First-principles data

| Formula | Symmetry | System | Theory | Remark | Result |
|---|---|---|---|---|---|
| (100) intermetallic LaGa₃Al surface | I4mm, tetragonal | 11.2 Å thick | DFT-LDA | - | calculated band gap Eg 0.00 eV |
| HfSnS3Te | P3m1 | Cl substituting for S (site 1 of 3), 1 in 12 | HSE06+D3(BJ) | doubtful: it includes the strain energy of another functional's geometry | energy of substitution 0.52 eV |
| BiCaS₂Br | C2/m, monoclinic | As incorporated on the S sublattice (4-fold site), sublattice concentration 1/12 | DFT (PBEsol) | - | cell spin magnetic moment 1 μ_B; maximum local spin moment 0.474 μ_B |
| Pd3In | Pm-3m | Cu substituting for In, 25% Cu | vdW-DF-C09 | - | D(E) averaged from about 0.4 eV below to about 0.4 eV above EF 0.863 states/eV per atom |
| (100) intermetallic SrAuGa₂Sn surface | Imm2, orthorhombic | 6.5 Å thick | DFT-LDA | doubtful | D(E) averaged from about 0.2 eV below to about 0.2 eV above EF 0.556 states/eV per atom |
| vanadium selenide (V₂Se₃) | Cm, monoclinic | (010) surface, 20.6 Å thick | MACE-MPA-0 (machine-learned potential) | - | surface energy per unit area 0.18 J/m2 |
| hafnium zirconium niobium nitride (HfZr₂NbN₄) | P4/mmm, tetragonal | - | PET-OMat-S (machine-learned potential) | - | bulk modulus K 252 GPa |
| AlIn₆P₃As₄ | Cm, monoclinic | Sn incorporated on the As sublattice (site 4 of 4), sublattice concentration 1/12 | DFT (r2SCAN) | - | D(E) averaged from about 0.4 eV below to about 0.4 eV above EF 0.404 states/eV per atom |
| yttrium platinum aluminum silicide (Y₂Pt₃AlSi₄) | P4̄m2, tetragonal | - | HLE17 | doubtful | D(E) averaged from about 0.4 eV below to about 0.4 eV above EF 0.289 states/eV per atom |
| lanthanum copper oxide (La₂CuO₄) | Cmce, orthorhombic | Co incorporated on the Cu sublattice, sublattice concentration 1/4 | DFT-LDA | - | D(E) averaged from about 0.4 eV below to about 0.4 eV above EF 0.248 states/eV per atom; cell spin magnetic moment 0.000 μ_B; maximum local spin moment 0.000 μ_B |
| Hf₃S₂SeTe₃ | P31m, trigonal | neutral Te vacancy, 27-atom host supercell | rVV10 | - | D(E) averaged from about 0.4 eV below to about 0.4 eV above EF 0.442 states/eV per atom |
| intermetallic NiAl₈ | I4/mmm, tetragonal | neutral Ni on the Al site (next to 11 Al and 1 Ni), 27-atom supercell, Ni-rich conditions | MACE-MPA-0 (machine-learned potential) | - | energy of formation -0.92 eV |
| (001) intermetallic YScIr surface | Pnma, orthorhombic | 4.3 Å thick | r2SCAN+rVV10 | - | electron work function 2.84 eV |
| (100) intermetallic SrZn₃ surface | Pmmn, orthorhombic | 6.4 Å thick | DFT (r2SCAN) | - | D(E) averaged from about 0.2 eV below to about 0.2 eV above EF 0.505 states/eV per atom |
| intermetallic Ca₂Ni₂Ga₃ | C2/m, monoclinic | - | SevenNet-0 (machine-learned potential) | - | formation energy -0.48 eV per atom |
| Zr6C2O | Pnnm | (010) surface, 5.6 Å film | DFT (r2SCAN) | - | surface energy per unit area 2.25 J/m2 |
| Hf4CuZn3 | P4/mmm | (110) surface, 4.6 Å film | DFT (r2SCAN) | - | electron work function 4.02 eV |
| Ca5Ir3O12 | P-62m | Fe substituting for Ir, 1 in 6 | DFT (PBEsol) | doubtful: the cells may be in different spin or electronic states, so their differences needn't come from the stated change | D(E) averaged from about 0.4 eV below to about 0.4 eV above EF 0.404 states/eV per atom |
| Zn₅Cd₃S₄Se₄ | P3m1, trigonal | neutral Cd vacancy (site 2 of 3), 48-atom supercell, referenced to the pure elements | DFT (r2SCAN) | - | energy of formation 3.17 eV |
| CoCuO3 | R-3 | neutral Co vacancy, 40-atom cell | hybrid DFT (HSE06) | - | D(E) averaged from about 0.4 eV below to about 0.4 eV above EF 0.003 states/eV per atom; cell spin magnetic moment 15 μ_B; maximum local spin moment 1.057 μ_B |
| (100) intermetallic SrTiIr surface | P4/nmm, tetragonal | 6.4 Å thick | PET-OMAD-S (machine-learned potential) | - | surface energy per unit area 1.17 J/m2 |
| (110) intermetallic Mn₂FeSn surface | F4̄3m, cubic | 6.3 Å thick | PET-OMat-S (machine-learned potential) | - | surface energy per unit area 1.39 J/m2 |
| Na3H2I | Immm | (100) surface, 8.6 Å film | DFT (PBEsol) | - | surface energy per unit area 0.28 J/m2 |
| 2H-NbSe₂ | P6₃/mmc, hexagonal | Br incorporated on the Se sublattice, sublattice concentration 1/16 | SevenNet-l3i5 (machine-learned potential) | doubtful: it includes the strain energy of another functional's geometry | energy of substitution -0.01 eV |